DFT results

YPt2Si2 [I4/mmm] | DFT (r2SCAN) | average volume of yttrium atoms by Bader partitioning: 14.8 Å^3 | average volume of platinum atoms by Bader partitioning: 21.8 Å^3 | average volume of silicon atoms by Bader partitioning: 13.6 Å^3
Fr2FeS2 [Ibam, no. 72] | r2SCAN+rVV10 | average volume of francium atoms by Bader partitioning: 41.5 Å^3 | average volume of iron atoms by Bader partitioning: 12.6 Å^3 | average volume of sulfur atoms by Bader partitioning: 33.3 Å^3
Sn5PTe4 [Imm2, no. 44] | r2SCAN+rVV10 | average volume of tin atoms by Bader partitioning: 25.1 Å^3 | average volume of phosphorus atoms by Bader partitioning: 28.3 Å^3 | average volume of tellurium atoms by Bader partitioning: 36.3 Å^3
La3PtIn [P2_1/m, no. 11] | DFT (r2SCAN) | average volume of lanthanum atoms by Bader partitioning: 27.2 Å^3 | average volume of platinum atoms by Bader partitioning: 35.0 Å^3 | average volume of indium atoms by Bader partitioning: 37.6 Å^3
Cs2SrEuSb2 [P-4m2, no. 115] | r2SCAN+rVV10 | average volume of cesium atoms by Bader partitioning: 45.8 Å^3 | average volume of strontium atoms by Bader partitioning: 23.0 Å^3 | average volume of europium atoms by Bader partitioning: 26.4 Å^3 | average volume of antimony atoms by Bader partitioning: 66.4 Å^3
Mg14HfNb [Amm2, no. 38] | DFT (r2SCAN) | average volume of magnesium atoms by Bader partitioning: 15.0 Å^3 | average volume of hafnium atoms by Bader partitioning: 58.8 Å^3 | average volume of niobium atoms by Bader partitioning: 63.4 Å^3
CdAlRhS4 [P4122] | DFT (r2SCAN) | average volume of cadmium atoms by Bader partitioning: 20.0 Å^3 | average volume of aluminum atoms by Bader partitioning: 4.8 Å^3 | average volume of rhodium atoms by Bader partitioning: 14.4 Å^3 | average volume of sulfur atoms by Bader partitioning: 23.7 Å^3
KMgP3O9 [R3, no. 146] | DFT (r2SCAN) | average volume of potassium atoms by Bader partitioning: 20.2 Å^3 | average volume of magnesium atoms by Bader partitioning: 4.6 Å^3 | average volume of phosphorus atoms by Bader partitioning: 3.0 Å^3 | average volume of oxygen atoms by Bader partitioning: 17.0 Å^3